First-principles data

A surface Hf atom (bonded to 6 O, and to O of the adsorbate; 1.8 Å below the adsorbate-free surface's top heavy atom; one of 2 alike) beside the adsorbed product of the step OH* + MeSO3H → O3SMe* + H2O on hydroxylated (-111) surface of monoclinic HfO2 with 2.3 terminal and 2.3 bridging OH groups per nm² (coverage 0.76 per nm²) was studied in r2SCAN+rVV10 (remark: the product may have lower forms), where its shortest Hf-O bond distance equals 2.06 Å, its distance from Hf to its farthest bonded O neighbor equals 2.25 Å and its Hf–O(ads) bond length equals 2.24 Å.